At the PBEsol ΔSCF on r2SCAN+rVV10 geometries level, a surface Si atom (bonded to Si and 4 Ti, and to W of the adsorbate; 0.1 Å below the adsorbate-free surface's top heavy atom; one of 2 alike) beside intact adsorbed WCl5 on clean C54-TiSi$_2$(001) (coverage 0.64 per nm²) (remark: its lab check passed, but had no case like this; the thin slab distorts; the surface is metastable, as it has a lower form; at best metastable, as a reacted form is lower) shows a Si 2p3/2 core-level binding energy relative to E$_F$ (calibrated against one experimental peak) of 99.34 eV and a ΔBE(Si 2p3/2) vs. the substrate peak of 0.18 eV.
According to PBEsol ΔSCF on r2SCAN+rVV10 geometries, a surface Si atom (bonded to 4 Ni and Si, and to Ti and I of the adsorbate; level with the adsorbate-free surface's top heavy atom) beside intact adsorbed TiI4 on bare NiSi(010), in the setting Pnma, whose b is the shortest axis (coverage 0.89 per nm²) (remark: its lab check passed, but had no case like this; the thin slab distorts; the surface is metastable, as it has a lower form; partly dissociated, with a bond stretched by over 18%; at best metastable, as a reacted form is lower) has a Si 2p3/2 core-level binding energy relative to E$_F$ (calibrated against one experimental peak) of 99.68 eV and a ΔBE(Si 2p3/2) vs. the substrate peak of -0.09 eV.
According to PBEsol ΔSCF on r2SCAN+rVV10 geometries, a surface Si atom (bonded to Si and 2 Ge, and to F of the adsorbate; 0.5 Å below the adsorbate-free surface's top heavy atom; one of 2 alike) beside reacted ClF3 (split into Cl (on Ge) and 3 × F (on Si)) on clean Si$_{0.5}$Ge$_{0.5}$(100)-p(2×2) with buckled dimers (coverage 0.82 per nm²) (remark: one random arrangement of the alloy; other products may be lower) has a Si 2p3/2 BE (vs. E$_{vac}$ of the adsorbate-free surface, one-point calibration to experiment) of 105.25 eV and a ΔBE(Si 2p3/2) vs. the substrate peak of 0.96 eV.
According to r2SCAN ΔSCF on r2SCAN+rVV10 geometries, a Si atom (in a molecule with no bond to the surface; bonded to N and 3 C) of intact adsorbed SiMe3(NH2) on (101) surface of α-cristobalite SiO$_2$ with a single-silanol density of 4.9 nm⁻² (coverage 0.61 per nm²) (remark: its lab check passed, but had no case like this) has a Si 2p3/2 BE (vs. E$_{vac}$ of the adsorbate-free surface, one-point calibration to experiment) of 106.13 eV, a ΔBE(Si 2p3/2) vs. the substrate peak of -2.51 eV, an initial-state contribution to the substrate-referenced silicon 2p3/2 binding-energy shift of -2.20 eV and a final-state contribution to the Si 2p3/2 core-level shift relative to the substrate peak of -0.31 eV.
According to PBEsol ΔSCF on r2SCAN+rVV10 geometries, a surface Si atom (bonded to Si, and to 3 O of the adsorbate; 2.8 Å below the adsorbate-free surface's top heavy atom) beside reacted RuO4 (split into HORu (with H from the slab, on C) and 3 × O (on Si)) on CH$_3$/Si(111) (1 ML, atop) (coverage 0.87 per nm²) (remark: its lab check passed, but had no case like this; other products may be lower) has a Si 2p3/2 BE (vs. E$_{vac}$ of the adsorbate-free surface, one-point calibration to experiment) of 105.02 eV and a ΔBE(Si 2p3/2) vs. the substrate peak of 1.82 eV.
According to HSE06 ΔSCF on r2SCAN+rVV10 geometries, a surface Si atom (bonded to 3 N, and to N of the adsorbate; 0.4 Å above the adsorbate-free surface's top heavy atom; one of 2 alike) beside intact adsorbed Hf(NMe2)4 on bare β-Si$_3$N$_4$ (10-10) surface (coverage 0.76 per nm²) (remark: its lab check passed, but had no case like this; at best metastable, as a reacted form is lower; a bond of the surface opens) has a Si 2p3/2 BE (vs. E$_{vac}$ of the adsorbate-free surface, one-point calibration to experiment) of 108.05 eV and a ΔBE(Si 2p3/2) vs. the substrate peak of 0.62 eV.